SrNiF6 in R-3m was studied in r²SCAN+U, where its 3d orbital population per Ni atom (occupied states) equals 7.7, its Ni 3d-band center vs. VBM (occupied states) equals -3.80 eV, its 2p orbital population per F atom (occupied states) equals 5.6 and its F 2p-band center vs. VBM (occupied states) equals -1.95 eV.
Within r²SCAN+rVV10, CrV2Te6 in C2/m is found to have a 3d orbital population per V atom (occupied states) of 3.9, a band center ε_3d − E_F of occupied V states of -1.74 eV, a 3d orbital population per Cr atom (occupied states) of 5.0, a band center ε_3d − E_F of occupied Cr states of -1.80 eV, a 5s orbital population per Te atom (occupied states) of 1.9 and a band center ε_5s − E_F of occupied Te states of -10.98 eV.
BaAcMnN4 in P2_1/m was studied in r²SCAN, where its 5p orbital population per Ba atom (occupied states) equals 5.9, its Ba 5p-band center vs. VBM (occupied states) equals -11.67 eV, its 3d orbital population per Mn atom (occupied states) equals 5.0, its Mn 3d-band center vs. VBM (occupied states) equals -3.76 eV, its 6d orbital population per Ac atom (occupied states) equals 1.3 and its Ac 6d-band center vs. VBM (occupied states) equals -2.37 eV.
Within r²SCAN+rVV10, K2SrMgCl6 in P2_1/c is found to have a 3p orbital population per K atom (occupied states) of 6.0, a K 3p-band center vs. VBM (occupied states) of -10.90 eV, a 3p orbital population per Cl atom (occupied states) of 5.8 and a Cl 3p-band center vs. VBM (occupied states) of -0.86 eV.
Within r²SCAN, La5InSn2 in I4/mcm is found to have a 5p orbital population per In atom (occupied states) of 2.2, a band center ε_5p − E_F of occupied In states of -1.31 eV, a 5s orbital population per Sn atom (occupied states) of 1.4, a band center ε_5s − E_F of occupied Sn states of -7.07 eV, a 5p orbital population per Sn atom (occupied states) of 3.0 and a band center ε_5p − E_F of occupied Sn states of -1.77 eV.
Within r²SCAN, Ba2GaSn3 in Pmm2 is found to have a 5s orbital population per Sn atom (occupied states) of 1.5, a band center ε_5s − E_F of occupied Sn states of -7.53 eV, a 5p orbital population per Sn atom (occupied states) of 3.2 and a band center ε_5p − E_F of occupied Sn states of -2.49 eV.
Within r²SCAN, CsPbBrF2 in Cmcm is found to have a 4p orbital population per Br atom (occupied states) of 5.7, a Br 4p-band center vs. VBM (occupied states) of -0.39 eV, a 2p orbital population per F atom (occupied states) of 5.6 and a F 2p-band center vs. VBM (occupied states) of -3.16 eV.
Within r²SCAN+rVV10, C2H4N4S in P2_1/c is found to have a 2p orbital population per C atom (occupied states) of 2.0, a C 2p-band center vs. VBM (occupied states) of -6.58 eV, a 1s orbital population per H atom (occupied states) of 0.5, a H 1s-band center vs. VBM (occupied states) of -8.14 eV, a 2p orbital population per N atom (occupied states) of 3.9 and a N 2p-band center vs. VBM (occupied states) of -5.05 eV.